monoclinic Na2SrMnV2O8 (space group P2_1/c, No. 14) by r2SCAN+U => Pugh's ductility index (B/G) 1.95, longitudinal speed of sound 5.68 km/s, transverse acoustic velocity 3.13 km/s, average acoustic velocity 3.49 km/s, Θ_D 441 K, minimal lattice thermal conductivity (k_min) 1.2 W/(m K)
monoclinic Lu2Ge2O7 (lutetium pyrogermanate) (space group C2/m, No. 12) by DFT-r2SCAN => Pugh's ductility index (B/G) 2.56, longitudinal speed of sound 5.66 km/s, transverse acoustic velocity 2.87 km/s, average acoustic velocity 3.22 km/s, Θ_D 402 K, minimal lattice thermal conductivity (k_min) 1.1 W/(m K)
monoclinic Mg2CdSe3 (space group Cc, No. 9) by r2SCAN+rVV10 => Pugh's ductility index (B/G) 3.19, longitudinal speed of sound 4.22 km/s, transverse acoustic velocity 1.98 km/s, average acoustic velocity 2.23 km/s, Θ_D 222 K, minimal lattice thermal conductivity (k_min) 0.51 W/(m K)
CaYAl3O7 (space group P21) by DFT-r2SCAN => Pugh's ductility index (B/G) 2.21, longitudinal speed of sound 7.40 km/s, transverse acoustic velocity 3.93 km/s, average acoustic velocity 4.39 km/s, Θ_D 565 K, minimal lattice thermal conductivity (k_min) 1.6 W/(m K)
cubic KMgCl3 (potassium magnesium chloride) (space group Pm-3m, No. 221) by DFT-r2SCAN => Pugh's ductility index (B/G) 1.68, longitudinal speed of sound 5.29 km/s, transverse acoustic velocity 3.05 km/s, average acoustic velocity 3.38 km/s, Θ_D 347 K, minimal lattice thermal conductivity (k_min) 0.75 W/(m K)
tetragonal Zr2Ni2GaSb (space group I-42d, No. 122) by DFT-r2SCAN => Pugh's ductility index (B/G) 1.67, longitudinal speed of sound 5.69 km/s, transverse acoustic velocity 3.28 km/s, average acoustic velocity 3.65 km/s, Θ_D 414 K, minimal lattice thermal conductivity (k_min) 0.99 W/(m K)
monoclinic Pd2N2F3 (space group C2/m, No. 12) by r2SCAN+rVV10 => Pugh's ductility index (B/G) 2.49, longitudinal speed of sound 3.27 km/s, transverse acoustic velocity 1.67 km/s, average acoustic velocity 1.87 km/s, Θ_D 226 K, minimal lattice thermal conductivity (k_min) 0.60 W/(m K)
Mg2Rh3Ir3B4 (space group Pm) by DFT-r2SCAN (remark: metallic, and in good metals electrons carry most of the heat) => Pugh's ductility index (B/G) 2.01, longitudinal speed of sound 5.75 km/s, transverse acoustic velocity 3.15 km/s, average acoustic velocity 3.51 km/s, Θ_D 450 K, minimal lattice thermal conductivity (k_min) 1.2 W/(m K)
AgCo2Se4 (space group Fd-3m) by DFT-r2SCAN (remark: metallic, and in good metals electrons carry most of the heat) => Pugh's ductility index (B/G) 3.85, longitudinal speed of sound 4.30 km/s, transverse acoustic velocity 1.89 km/s, average acoustic velocity 2.13 km/s, Θ_D 238 K, minimal lattice thermal conductivity (k_min) 0.63 W/(m K)
tetragonal W2AlB2 (space group P4/mbm, No. 127) by DFT-r2SCAN (remark: metallic, and in good metals electrons carry most of the heat) => Pugh's ductility index (B/G) 1.74, longitudinal speed of sound 6.49 km/s, transverse acoustic velocity 3.70 km/s, average acoustic velocity 4.11 km/s, Θ_D 553 K, minimal lattice thermal conductivity (k_min) 1.6 W/(m K)
tetragonal InSn2Bi (space group I4/mmm, No. 139) by r2SCAN+rVV10 (remark: metallic, and in good metals electrons carry most of the heat) => Pugh's ductility index (B/G) 4.57, longitudinal speed of sound 2.91 km/s, transverse acoustic velocity 1.20 km/s, average acoustic velocity 1.36 km/s, Θ_D 131 K, minimal lattice thermal conductivity (k_min) 0.31 W/(m K)
orthorhombic CaYIr2Ga (space group Imm2, No. 44) by DFT-r2SCAN (remark: metallic, and in good metals electrons carry most of the heat) => Pugh's ductility index (B/G) 2.62, longitudinal speed of sound 4.28 km/s, transverse acoustic velocity 2.15 km/s, average acoustic velocity 2.41 km/s, Θ_D 264 K, minimal lattice thermal conductivity (k_min) 0.64 W/(m K)
trigonal Zr2PdAu3Al2 (space group P3m1, No. 156) by DFT-r2SCAN (remark: metallic, and in good metals electrons carry most of the heat) => Pugh's ductility index (B/G) 2.62, longitudinal speed of sound 4.61 km/s, transverse acoustic velocity 2.32 km/s, average acoustic velocity 2.60 km/s, Θ_D 295 K, minimal lattice thermal conductivity (k_min) 0.75 W/(m K)
orthorhombic La2CoIr (space group Amm2, No. 38) by DFT-r2SCAN (remark: metallic, and in good metals electrons carry most of the heat) => Pugh's ductility index (B/G) 2.65, longitudinal speed of sound 3.10 km/s, transverse acoustic velocity 1.55 km/s, average acoustic velocity 1.74 km/s, Θ_D 179 K, minimal lattice thermal conductivity (k_min) 0.41 W/(m K)
triclinic Rb2Sb4S7 (space group P-1, No. 2) by r2SCAN+rVV10 => Pugh's ductility index (B/G) 2.76, longitudinal speed of sound 2.70 km/s, transverse acoustic velocity 1.34 km/s, average acoustic velocity 1.50 km/s, Θ_D 143 K, minimal lattice thermal conductivity (k_min) 0.31 W/(m K)
RuRhPd2 (space group R3m) by DFT-r2SCAN (remark: metallic, and in good metals electrons carry most of the heat) => Pugh's ductility index (B/G) 2.78, longitudinal speed of sound 5.33 km/s, transverse acoustic velocity 2.63 km/s, average acoustic velocity 2.95 km/s, Θ_D 362 K, minimal lattice thermal conductivity (k_min) 1.0 W/(m K)
monoclinic CoFe2Se4 (space group Cm, No. 8) by DFT-r2SCAN (remark: metallic, and in good metals electrons carry most of the heat) => Pugh's ductility index (B/G) 1.86, longitudinal speed of sound 4.19 km/s, transverse acoustic velocity 2.35 km/s, average acoustic velocity 2.61 km/s, Θ_D 297 K, minimal lattice thermal conductivity (k_min) 0.72 W/(m K)
hexagonal BaCaPd4Sn2 (space group P-6m2, No. 187) by DFT-r2SCAN (remark: metallic, and in good metals electrons carry most of the heat) => Pugh's ductility index (B/G) 2.07, longitudinal speed of sound 3.46 km/s, transverse acoustic velocity 1.88 km/s, average acoustic velocity 2.09 km/s, Θ_D 217 K, minimal lattice thermal conductivity (k_min) 0.49 W/(m K)
triclinic InSe3 (space group P1, No. 1) by r2SCAN+rVV10 => Pugh's ductility index (B/G) 2.71, longitudinal speed of sound 2.39 km/s, transverse acoustic velocity 1.19 km/s, average acoustic velocity 1.33 km/s, Θ_D 130 K, minimal lattice thermal conductivity (k_min) 0.29 W/(m K)
TlBr3 (space group C2/m) by r2SCAN+rVV10 => Pugh's ductility index (B/G) 1.99, longitudinal speed of sound 2.05 km/s, transverse acoustic velocity 1.12 km/s, average acoustic velocity 1.25 km/s, Θ_D 117 K, minimal lattice thermal conductivity (k_min) 0.24 W/(m K)
orthorhombic Ca3SnSe4 (space group Cmmm, No. 65) by r2SCAN+rVV10 => Pugh's ductility index (B/G) 1.62, longitudinal speed of sound 4.75 km/s, transverse acoustic velocity 2.76 km/s, average acoustic velocity 3.07 km/s, Θ_D 307 K, minimal lattice thermal conductivity (k_min) 0.65 W/(m K)
orthorhombic Zr2TaIr3 (space group Immm, No. 71) by DFT-r2SCAN (remark: metallic, and in good metals electrons carry most of the heat) => Pugh's ductility index (B/G) 2.75, longitudinal speed of sound 4.76 km/s, transverse acoustic velocity 2.36 km/s, average acoustic velocity 2.65 km/s, Θ_D 302 K, minimal lattice thermal conductivity (k_min) 0.77 W/(m K)
monoclinic CoNbTe2 (space group P2_1/c, No. 14) by r2SCAN+rVV10 => Pugh's ductility index (B/G) 2.23, longitudinal speed of sound 3.02 km/s, transverse acoustic velocity 1.60 km/s, average acoustic velocity 1.79 km/s, Θ_D 188 K, minimal lattice thermal conductivity (k_min) 0.43 W/(m K)
tetragonal MgGa2S4 (magnesium thiogallate) (space group I-42m, No. 121) by DFT-r2SCAN => Pugh's ductility index (B/G) 2.00, longitudinal speed of sound 5.00 km/s, transverse acoustic velocity 2.74 km/s, average acoustic velocity 3.05 km/s, Θ_D 325 K, minimal lattice thermal conductivity (k_min) 0.74 W/(m K)